Computed values

* hexagonal Y3Mg3CuGe2 [No. 189]: r2SCAN C_abs/V of a small sphere in water (400–700 nm) 15 μm²/μm³, C_abs/V of a small sphere in water (700–1350 nm) 4.3 μm²/μm³
* C8H7IO [Cc]: HSE06 calculated minimum direct energy gap 3.80 eV, calculated Eg (with SOC) 3.64 eV, calculated smallest direct gap including spin–orbit coupling (SOC) 3.66 eV
* rhombohedral In3Te4 [No. 166]: r2SCAN+rVV10 In 5s PDOS at EF (states/eV/In atom) 0.13, In 5p PDOS at EF (states/eV/In atom) 0.092, Te 5s PDOS at EF (states/eV/Te atom) 0.007, Te 5p PDOS at EF (states/eV/Te atom) 0.13
* hexagonal Hf2Be17 [No. 194]: r2SCAN ε2 at 0.5 eV excluding the intraband (Drude) term 39, ε2 at 0.75 eV excluding the intraband (Drude) term 35, ε2 at 1 eV excluding the intraband (Drude) term 31, ε2 at 1.25 eV excluding the intraband (Drude) term 25, ε2 at 1.5 eV excluding the intraband (Drude) term 23, ε2 at 2 eV excluding the intraband (Drude) term 19
* monoclinic Ag2CuP2O7 [No. 15]: r2SCAN+U Vzz(Ag) -8.33 ×10²¹ V/m², asymmetry parameter of the electric field gradient at Ag 0.55, Vzz(Cu) -10.7 ×10²¹ V/m², asymmetry parameter of the electric field gradient at Cu 0.03, size of the Cu NMR quadrupolar coupling CQ 57.1 MHz, Cu NQR frequency ν_NQR (highest line) 28.5 MHz
* triclinic C24H16Cd2N18 [No. 2]: r2SCAN+rVV10 average electron effective mass 4.80 mₑ
* hexagonal ScCo6Si6 [No. 191]: r2SCAN ε2 at 3 eV excluding the intraband (Drude) term 19, ε2 at 5 eV excluding the intraband (Drude) term 12
* monoclinic Ba2PrRuO6 [No. 12]: r2SCAN average electron effective mass 0.91 mₑ